{"formula": "AlH₄Tl", "sg": "I4/mcm", "xc": "DFT-PBE", "ΔEf [eV per atom]": 0.1}
{"formula": "PdPtSi₂", "sg": "Pmc2₁", "xc": "DFT-PBE", "ΔEf [eV per atom]": -0.6}
{"formula": "ordered MoS₁.₇₅Se₀.₂₅", "sg": "P3m1", "xc": "PBE+D3(BJ)", "ΔEf [eV per atom]": -1.0}
{"formula": "ordered Si₀.₅Ge₀.₂₅Sn₀.₂₅", "sg": "P3m1", "xc": "DFT-PBE", "ΔEf [eV per atom]": 0.2}